Simulation summary

Compound  System  Functional  Remark  Result
SiH2I2* → SiHI2* + H* on Co-precovered Co/Si-terminated CoSi(100) (20.5 Co/nm²)  periodic surface cell of 1.17 square nanometres  harmonic transition-state theory on optB88-vdW//rev-vdW-DF2  the same calculation in rev-vdW-DF2 missed its lab check on clean surfaces' barriers; an adsorbed state may be short-lived; it may split as it lands; the saddle is mainly another motion than the bond's breaking; further bonds break past the saddle  log10 of the forward rate coefficient in s⁻¹ at 200 °C 11.8; log10 of the forward rate coefficient in s⁻¹ at 300 °C 12.0; log10 of the forward rate coefficient in s⁻¹ at 400 °C 12.1
dissociation of adsorbed HCHO into HCO* and H* on Ru(0001) carrying 0.6 p-cymene per nm²  1.59 nm² cell, cymene: p-cymene  harmonic transition-state theory on optB88-vdW//rev-vdW-DF2  the same calculation in rev-vdW-DF2 missed its lab check on clean surfaces' barriers  log10 of the forward rate coefficient in s⁻¹ at 200 °C 12.4; log10 of the forward rate coefficient in s⁻¹ at 300 °C 12.6; log10 of the forward rate coefficient in s⁻¹ at 400 °C 12.7
the reaction SiH2SiH2* → 2 SiH2* on Si-terminated HfSi(210) (axes b < c < a)  -  harmonic transition-state theory on RPBE//rev-vdW-DF2  -  log10 of the forward rate coefficient in s⁻¹ at 200 °C 3.2; log10 of the forward rate coefficient in s⁻¹ at 300 °C 5.0; log10 of the forward rate coefficient in s⁻¹ at 400 °C 6.2; log₁₀(k_−1/s⁻¹), reverse step, per site with θ = 1 for each reacting adsorbate, T = 300 °C 6.8
reaction Rh(C2H4)2(acac)* → Rh(C2H4)(acac)* + C2H4* on Rh(111) precovered with 10.2 H per nm²  1.57 nm² cell, acac: acetylacetonate  harmonic transition-state theory on RPBE//rev-vdW-DF2  DFT didn't follow the whole path; may be too fast, as any rise to the separated fragments isn't counted; the reactant is unbound in this method, so this means little  log10 of the forward rate coefficient in s⁻¹ at 200 °C 10.8; log10 of the forward rate coefficient in s⁻¹ at 300 °C 11.5; log10 of the forward rate coefficient in s⁻¹ at 400 °C 11.9
the reaction Hf(MeCp)2(NH3)* → Hf(MeCp)2* + NH3* on Hf/N-terminated HfN(100)  -  harmonic transition-state theory on r2SCAN+rVV10//rev-vdW-DF2  the same calculation in rev-vdW-DF2 missed its lab check on barriers; no saddle, as the path falls straight to the products  log10 of the forward rate coefficient in s⁻¹ at 200 °C 11.0; log10 of the forward rate coefficient in s⁻¹ at 300 °C 11.3; log10 of the forward rate coefficient in s⁻¹ at 400 °C 11.6; log₁₀(k_−1/s⁻¹), reverse step, per site with θ = 1 for each reacting adsorbate, T = 300 °C 1.1
Si3H8* → SiH3SiH2* + SiH3* on CoSi2(111) with Si termination and a CH2CHCH2 precoverage of 6.3 per nm²  periodic surface cell of 1.12 square nanometres  harmonic transition-state theory on rev-vdW-DF2  this method missed its lab check on clean surfaces' barriers; the surface itself rearranges; the search may have missed a lower arrangement of the layer; no saddle, and the path may rise further  log10 of the forward rate coefficient in s⁻¹ at 200 °C -15.9; log10 of the forward rate coefficient in s⁻¹ at 300 °C -10.6; log10 of the forward rate coefficient in s⁻¹ at 400 °C -6.9; log10 γ (reaction probability per gas-phase collision with the surface, no blocking by the layer, 300 °C) -23.1
SiCl4* → SiCl3* + Cl* on Si-terminated C54-TiSi2(111) with 5.9 I/nm² preadsorbed  periodic surface cell of 1.36 square nanometres  harmonic transition-state theory on r2SCAN+rVV10//rev-vdW-DF2  the same calculation in rev-vdW-DF2 missed its lab check on clean surfaces' barriers; the layer has a lower arrangement that the search missed; the barrier may be too high, as the path starts above the reactants' lowest state; the layer rearranges into a higher form than its reference, and a lower one may exist; DFT didn't follow the whole path; may be too fast, as any rise to the separated fragments isn't counted  log10 of the forward rate coefficient in s⁻¹ at 200 °C -10.3; log10 of the forward rate coefficient in s⁻¹ at 300 °C -6.4; log10 of the forward rate coefficient in s⁻¹ at 400 °C -3.6; log10 γ (reaction probability per gas-phase collision with the surface, no blocking by the layer, 300 °C) -19.3
the reaction CH3CH(CH3)OH* → CH3CH(CH3)O* + H* on Si/Ti-terminated Ti5Si3(0001)  -  harmonic transition-state theory on r2SCAN+rVV10//rev-vdW-DF2  the same calculation in rev-vdW-DF2 missed its lab check on barriers; run without spin, with rev-vdW-DF2's change with spin added; the program warned about an electronic state; the saddle is mainly another motion than the bond's breaking  log10 of the forward rate coefficient in s⁻¹ at 200 °C 11.8; log10 of the forward rate coefficient in s⁻¹ at 300 °C 11.8; log10 of the forward rate coefficient in s⁻¹ at 400 °C 11.8; log₁₀(k_−1/s⁻¹), reverse step, per site with θ = 1 for each reacting adsorbate, T = 300 °C -15.6; log10 of the reactive sticking probability at 300 °C 0.0